{"formula": "CsHgSbSe₃", "sg": "Cmc2₁", "xc": "r2SCAN", "electronic contribution to the dielectric constant": 7.78}
{"formula": "LiDyTi2O6", "sg": "Pmn21", "xc": "r2SCAN", "electronic contribution to the dielectric constant": 5.26, "frequency of the lowest-lying optic mode at the zone centre [cm^-1]": 95, "frequency of the highest optical mode at the Γ point (LO–TO splitting included) [cm^-1]": 865, "average frequency ω_avg of the polar lattice vibrations [cm^-1]": 179}
{"formula": "K₄Sr₂As₂O", "sg": "I4/mmm", "xc": "r2SCAN", "electronic contribution to the dielectric constant": 5.68}
{"formula": "LiTaWO₆", "sg": "P4₂nm", "xc": "r2SCAN", "electronic contribution to the dielectric constant": 5.49, "frequency of the lowest-lying optic mode at the zone centre [cm^-1]": -71, "frequency of the highest optical mode at the Γ point (LO–TO splitting included) [cm^-1]": 944}
{"formula": "CaV2O6", "sg": "C2/m", "xc": "r2SCAN", "electronic contribution to the dielectric constant": 3.93}
{"formula": "SrAs", "sg": "P6̄2m", "xc": "r2SCAN", "electronic contribution to the dielectric constant": 7.35}
{"formula": "AuSiP", "sg": "P6₃mc", "xc": "r2SCAN", "electronic contribution to the dielectric constant": 12.52}
{"formula": "Bi₂InS₄I", "sg": "C2/m", "xc": "r2SCAN", "electronic contribution to the dielectric constant": 9.08}